{"compound": "AgAl6", "space_group": "I4/mmm", "system": "(101) surface, 8.6 Å film", "method": "r2SCAN+D4", "DOS near EF (about ±0.2 eV) [states/eV per atom]": 0.400}
{"compound": "HfVGe", "space_group": "P4/nmm", "system": "(100) surface plane, film 3.7 angstroms in thickness", "method": "HSE06", "vacuum work function [eV]": 3.87}
{"compound": "FrNa₂Li₃P₂", "space_group": "R3̄m", "method": "PET-MAD-S 1.6 (machine-learned potential)", "atomic volume [Å^3/atom]": 25.6}
{"compound": "Pt₂PdB", "space_group": "Cmcm", "system": "(100) surface plane, film 8.4 angstroms in thickness", "method": "HSE06", "calculated band gap Eg [eV]": 0.00}
{"compound": "Mo₃Pd₁₃", "space_group": "Amm2", "system": "Ni incorporated on the Pd sublattice (site 1 of 7), 1-in-26 replacement", "method": "r2SCAN+rVV10", "substitution energy [eV]": 0.38}
{"compound": "CaPd4P2", "space_group": "P42/mnm", "method": "HSE06", "calculated band gap Eg [eV]": 0.00}
{"compound": "Zr₃SSe₅", "space_group": "P3m1", "system": "neutral vacant S site, 36-atom cell, chemical potentials of the pure elements", "method": "LDA", "remark": "doubtful: it includes the strain energy of another functional's geometry", "formation energy [eV]": 3.98}
{"compound": "Ni2AsSe2", "space_group": "P63/mmc", "system": "sheet, 2 layers", "method": "rev-vdW-DF2", "vacuum work function [eV]": 5.39}
{"compound": "Ga₂BN₂P", "space_group": "Imm2", "method": "PBEsol", "calculated band gap Eg [eV]": 1.18}
{"compound": "Pt₂Te", "space_group": "P6₃/mmc", "system": "(0001) surface plane, film 8.7 angstroms in thickness", "method": "rVV10", "DOS near EF (about ±0.2 eV) [states/eV per atom]": 0.558}
{"compound": "Sn₄Ge₁₁Si", "space_group": "P3m1", "method": "r2SCAN", "lattice parameter a [Å]": 4.148, "length of lattice vector c [Å]": 27.49}
{"compound": "Nb₂Cr₃Fe", "space_group": "R3̄m", "method": "vdW-DF-cx", "DOS near EF (about ±0.4 eV) [states/eV per atom]": 1.258, "spin polarization around the Fermi energy [%]": 8.48, "maximum site-projected spin moment [μB]": 1.323}
{"compound": "AlB2-type MgB2", "space_group": "P6/mmm", "system": "Bi substituting for Mg, 4.17% Bi", "method": "HSEsol", "DOS near EF (about ±0.4 eV) [states/eV per atom]": 0.178}
{"compound": "Pt₅NiCu₆", "space_group": "Immm", "system": "neutral vacant Pt site (site 3 of 3), 36-atom supercell", "method": "MS-PBEl", "DOS near EF (about ±0.4 eV) [states/eV per atom]": 1.147}
{"compound": "ZrAu₂Ga", "space_group": "Fm3̄m", "method": "PBEsol", "atomic volume [Å^3/atom]": 17.8}
{"compound": "Y₂HfIr₃", "space_group": "P4/mmm", "system": "Pt incorporated on the Ir sublattice (12-fold site), 1-in-27 replacement", "method": "PBEsol", "substitution energy [eV]": -0.67}
{"compound": "Ti₃Al₇", "space_group": "C2/m", "system": "(110) surface plane, film 15.0 angstroms in thickness", "method": "SCAN+rVV10", "remark": "doubtful: it includes the strain energy of another functional's geometry", "γ_surf [J m⁻²]": 1.99}
{"compound": "MgBe2Te3", "space_group": "Cc", "system": "(010) surface, 12.6 Å film", "method": "PBEsol", "electron affinity χ [eV]": 3.37}
{"compound": "SnGe₅Se₃Te₂S", "space_group": "Cm", "method": "optB86b-vdW", "remark": "doubtful: it includes the strain energy of another functional's geometry", "excess enthalpy over a mechanical mixture of Cm SnGe₅Se₃Te₃ and Cm SnGe₅Se₃S₃ [meV/atom]": 7.766}
{"compound": "Sr₂Au₃Ag", "space_group": "Cm", "system": "(010) surface plane, film 4.7 angstroms in thickness", "method": "HSE06", "vacuum work function [eV]": 3.84}
{"compound": "HfTiNi₂", "space_group": "P2₁/m", "system": "(010) surface plane, film 4.0 angstroms in thickness", "method": "PBEsol", "calculated band gap Eg [eV]": 0.00}
{"compound": "Cs₂PbSn₂Te₄", "space_group": "C2/m", "method": "HSE06", "lattice parameter a [Å]": 18.98, "unit-cell parameter b [Å]": 4.488, "length of lattice vector c [Å]": 9.696, "volumetric mass density [g/cc]": 5.518, "mean NN distance [Å]": 3.132, "β (conventional cell) [deg]": 117.2}
{"compound": "Ti₄WMn₅", "space_group": "P4/mmm", "method": "MACE-MPA-0 (machine-learned potential)", "E_form [eV atom⁻¹]": -0.28}
{"compound": "BaPd6Sb4", "space_group": "P-6m2", "system": "As substituting for Sb (9-fold site), 1 in 12", "method": "LDA", "DOS near EF (about ±0.4 eV) [states/eV per atom]": 0.507}
{"compound": "SrAuP", "space_group": "P6̄m2", "system": "(112̄0) surface plane, film 4.3 angstroms in thickness", "method": "r2SCAN", "electron affinity χ [eV]": 2.65}
{"compound": "Rb₂NaAs", "space_group": "P6₃/mmc", "method": "OFR2", "remark": "doubtful: it includes the strain energy of another functional's geometry", "E_form [eV atom⁻¹]": -0.39}
{"compound": "RhPt₂Ga₂", "space_group": "P3̄m1", "system": "(101̄1) surface plane, film 8.8 angstroms in thickness", "method": "r2SCAN", "vacuum work function [eV]": 5.09}
{"compound": "WTiMo₂Se₈", "space_group": "Pmm2", "system": "neutral vacant Se site (next to 2 Mo and 1 Ti), 24-atom cell, chemical potentials of the pure elements", "method": "OFR2", "remark": "doubtful: it includes the strain energy of another functional's geometry", "formation energy [eV]": 2.30}
{"compound": "Pt10LiPdAg4", "space_group": "Cmmm", "method": "PBEsol", "remark": "doubtful: it relaxed to a cell whose proportions differ from the given one's by over 8%", "E_form [eV atom⁻¹]": -0.08}
{"compound": "Pt₄Si", "space_group": "P4/nmm", "system": "(100) surface plane, film 3.9 angstroms in thickness", "method": "r2SCAN+D3(BJ)", "vacuum work function [eV]": 5.22}
{"compound": "Ga4AlAsSb4", "space_group": "R3m", "system": "In substituting for Al, 1 in 4", "method": "HSE06", "substitution energy [eV]": 0.31}
{"compound": "Sr₂Ni₄Mg₃Zn₃", "space_group": "Cmmm", "method": "r2SCAN", "atomic volume [Å^3/atom]": 18.1}